Simulation summary

According to DFT-r2SCAN, an O atom (bonded to 3 Ga; 2.84 Å from the defect) at interstitial H (charge +1; as a hydroxyl; nearest metals Ga at 2.4 Å, Zn at 2.5 Å, In at 2.6 Å, In at 2.8 Å and Zn at 3.4 Å) in amorphous mixed oxide of indium, gallium and zinc in the atomic proportions 1:4:1 (remark: not checked against measurements; a learned potential made the glass; without the cell's charged background, about 0.2 eV higher per unit of positive charge; with the core hole its sign may differ) has an initial-state O 1s binding-energy shift (relative to its element's mean in the defect-free film) of 0.26 eV and an initial-state O 1s binding-energy shift (relative to the same atom without the defect) of 0.13 eV.
At the DFT-HSE06 level, a Si dangling bond (backed by two Si and one Ge) near the interface of SiO2 on Si0.5Ge0.5(001) strained to Si (0.8 Å into the Si0.5Ge0.5 from interface 2, total charge 0, reaction: Si• + H2 → Si-H + H) (remark: one path at one site in one model; this method missed its lab check) shows a reaction energy from separated reactants to separated products of 1.16 eV.
According to DFT-r2SCAN, fluorine interstitial (F_i) in a-In-Ga-Zn-O with In:Ga:Zn = 3:1:1 (net charge -1, twofold-coordinated fluoride, F–In distances 2.11 and 2.24 Å) (remark: a learned potential made the glass) has a highest harmonic wavenumber of the defect's atoms, with the host held of 406 cm-1 and a Bader charge of that F of -0.79 e.
According to LAK on r2SCAN geometries, a Zn atom (bonded to 4 O; 2.51 Å from the defect) at interstitial H (charge -1; as a hydroxyl; nearest metals Zn at 2.4 Å, Zn at 2.5 Å, Zn at 2.5 Å, Zn at 2.8 Å and Zn at 3.1 Å) in amorphous Ga-Zn oxide (Ga:Zn = 1:5) (remark: such values missed their lab check; a learned potential made the glass; it may ionize in a larger cell; metals trap two of the electrons, and in HSE06 such forms are almost never as stable as charge +1) has a quadrupole coupling C_Q of ⁶⁷Zn of -19.6 MHz.